DFT results

With HSE, we obtain for Pb₂SnGeAs₄ (I4̄, no. 82) a calculated energy band gap of 0.28 eV.

With OFR2, we obtain for Mg2ZrAu4Ge (P4/mmm) a calculated energy band gap of 0.00 eV.

With LDA (VWN), we obtain for Nb₅Mo (Cmmm, no. 65) (-3.6% [010] uniaxial strain) a calculated energy band gap of 0.00 eV.

Calculations on Ba₄Te₃O (Pm3̄m, no. 221) with revPBE0 yield a calculated energy band gap of 2.57 eV.

With r²SCAN+rVV10, we obtain for ZrHfMo (P3m1, no. 156) a calculated energy band gap of 0.00 eV.

Calculations on SrB₂ZrS₃O₃ (P1, no. 1) with PBE0-1/3 yield a calculated energy band gap of 4.74 eV.

Calculations on chalcopyrite ZnSiP2 (I-42d) (-3% uniaxial strain along [110]) with r²SCAN+D3(BJ)-ATM yield a calculated energy band gap of 1.46 eV. When unstrained ZnSiP2 (chalcopyrite, I-42d) is measured, the band gap is 2.1 eV.

With DD-PBE0, we obtain for Sr₃Al₂As₄ (C2/c, no. 15) (+1.5% biaxial strain parallel to (100), zero out-of-plane strain) a calculated energy band gap of 1.82 eV.

With r²SCAN, we obtain for NbCuIn2 (P4/mmm) a calculated energy band gap of 0.00 eV.

Calculations on CuGa₂AsS₂ (I4̄m2, no. 119) (uniaxial strain ∥ [100]: +2%, transverse dimensions constant) with GGA-PBEsol yield a calculated energy band gap of 0.00 eV.

Calculations on ZrCo₂P₂ (P3̄m1, no. 164) with vdW-DF3-opt2 yield a calculated energy band gap of 0.00 eV.

Calculations on Cu₂CdSnSSe₃ (Cm, no. 8) (+3% [010] uniaxial strain) with HISS yield a calculated energy band gap of 1.26 eV.

With HISS, we obtain for tetragonal WO₃ (P4/ncc, no. 130) a calculated energy band gap of 2.66 eV. Measurements on WO3 (P21/c) find a band gap of 2.8 eV (approximate).

Calculations on Y2ScInN4 (P4/mmm) (-1.5% biaxial strain in the (001) plane, other dimensions held) with HSE yield a calculated energy band gap of 0.96 eV.

With GGA-PBEsol, we obtain for KVBr₆ (C2/m, no. 12) a calculated energy band gap of 0.19 eV.

Calculations on NaLuO₂ (P6₃/mmc, no. 194) (-2% [11̄00] uniaxial strain) with HSE yield a calculated energy band gap of 5.37 eV.

With GW (G0W0@HSE06), we obtain for Sr₄PbTe₅ (I4/mmm, no. 139) a calculated energy band gap of 2.13 eV.

With HSE, we obtain for Ti6CN5 (P-31m) a calculated energy band gap of 0.00 eV.

Calculations on orthorhombic perovskite BaTiO₃ (+0.75% [001]/[010] shear strain) with MS2 yield a calculated energy band gap of 2.60 eV. In the lab, unstrained BaTiO3 (perovskite, P4mm) shows a band gap of 3.3 eV (approximate).

With GGA-PBEsol, we obtain for SrYCuS₃ (Cmcm, no. 63) a calculated energy band gap of 1.16 eV.

With GW (G0W0@HSE06), we obtain for MgSc₂GeO₆ (R3̄, no. 148) (in the unit cell of MgY₂GeO₆) a calculated energy band gap of 7.00 eV.

Calculations on BeCdZn2S4 (R3m) (-3% biaxial strain in the (0001) plane) with DSH yield a calculated energy band gap of 3.11 eV.

With GGA-PBEsol, we obtain for VRuAs (F4̄3m, no. 216) (remark: doubtful: the gap is so narrow that the bands may be crossed or inverted) a calculated energy band gap of 0.11 eV.

With sX-LDA, we obtain for HfSnO₄ (Cmmm, no. 65) (P = 2.5 GPa) a calculated energy band gap of 4.40 eV.

Calculations on LaRu2RhB2 (Cmmm) (on the lattice of YRu2RhB2) with BLYP yield a calculated energy band gap of 0.00 eV.

Calculations on CuNb₂O₆ (P1̄, no. 2) with optPBE-vdW (remark: not the ground state) yield a calculated energy band gap of 0.28 eV. When CuNb2O6 (phase not stated) is measured, the band gap is 1.9 eV (powder, p-type, solution combustion synthesis, calcined at 600 C).

With TASK, we obtain for Zn₂Ga₃AlO₈ (R3̄m, no. 166) a calculated energy band gap of 4.68 eV.

With HSE, we obtain for HgZnSe2 (P-4m2) a calculated energy band gap of 0.89 eV.

With r²SCAN+SOC, we obtain for MgScV₂N (P4/mmm, no. 123) a calculated energy band gap of 0.00 eV.

With PBEsol+D3(BJ), we obtain for InGaPSb (Pmm2, no. 25) (+3% [100] uniaxial strain) a calculated energy band gap of 0.00 eV.

With DD-RSH-CAM, we obtain for ScGaIn₂S₆ (Pm, no. 6) a calculated energy band gap of 2.88 eV.

With GGA-PBEsol, we obtain for Ti₂Sn (P6₃/mmc, no. 194) (+3% biaxial strain parallel to (0001), zero out-of-plane strain) a calculated energy band gap of 0.00 eV.